DD-r²SCAN run on 4H-silicon carbide, pair made of interstitial F and a substitutional P impurity at the Si site, in its lowest form at each charge (remark: the pair may not be bound; not checked against measurements) finished: relaxation volume (charge state +2, electron reservoir at the VBM) = 7.5 Å^3, relaxation volume in charge state +2 with the Fermi level at the conduction band minimum = 8.5 Å^3, biaxial strain coefficient of the formation energy ((001) plane, tensile strain positive) in charge state +2, Fermi energy at the valence-band maximum = -62 meV/%, dE_f/dε for uniaxial stress ∥ [100] (ε > 0 in tension, q = +2, E_F = E_VBM, min. over orientations) = -26 meV/%, max. dE_f/dε over orientations (uniaxial stress ∥ [100], tensile ε > 0, q = +2, E_F = E_VBM) = -23 meV/%
ωB97M(2)//PBE0-D3(BJ) run on the gas-phase reaction Ti(NCO)(OMe)3 → Ti(OMe)3 + NCO (remark: not checked against measurements) finished: bond dissociation enthalpy (BDE) at 298 K = 431.0 kJ/mol